First-principles data

Compound; Method; Remark; Result
melt-quenched amorphous Ta0.51La0.38Hf0.11O2.065; r2SCAN with HSE06's shift; a learned potential made the glass; "calculated Tauc gap 4.99 eV; refractive index at 633 nm 2.066"
melt-quenched amorphous Ge18Sb8Se65Te9; r2SCAN with HSE06's shift; "a learned potential made the glass; this method failed a lab check: Tauc gap, between like materials"; calculated Tauc gap 1.51 eV
amorphous Bi42Nb30Ti28 oxide; r2SCAN with HSE06's shift; a learned potential made the glass; "calculated Tauc gap 3.85 eV; refractive index at 633 nm 2.348"
melt-quenched amorphous As41Sb20Se9Te30; r2SCAN with HSE06's shift; "a learned potential made the glass; this method failed a lab check: Tauc gap, between like materials"; calculated Tauc gap 0.646 eV
melt-quenched amorphous Si0.59Al0.35Zn0.06O1.765; r2SCAN with HSE06's shift; a learned potential made the glass; "calculated Tauc gap 5.77 eV; refractive index at 633 nm 1.560"
amorphous B43Al33Si24 oxide; r2SCAN with HSE06's shift; a learned potential made the glass; "calculated Tauc gap 6.89 eV; refractive index at 633 nm 1.533"
melt-quenched amorphous Zn0.72W0.15Sn0.13O1.43; r2SCAN with HSE06's shift; a learned potential made the glass; "calculated Tauc gap 3.40 eV; refractive index at 633 nm 2.075"
melt-quenched amorphous BSiOxNy (B:Si = 54:46, O:N = 67:33); r2SCAN with HSE06's shift; a learned potential made the glass; "calculated Tauc gap 5.14 eV; refractive index at 633 nm 1.604"